First-principles data

r2SCAN + Landauer transport run on Cl substituting for Si at the Σ3 (112)[1-10] symmetric tilt grain boundary in fluorite CoSi2, GB solute coverage = 2.89 atoms nm⁻² (remark: this method missed its lab check on pure metals' clean boundaries; the solute changed the boundary's structure; may not be converged) finished: added area-specific resistance vs. the undoped boundary = 0.060 fΩ m², ASR (area-specific resistance) = 1.77 fΩ m², 1 − T̄ (T̄ = mean electron transmission probability) = 58.9 %, Landauer conductance per unit area = 0.3335 ×10¹⁵ S/m²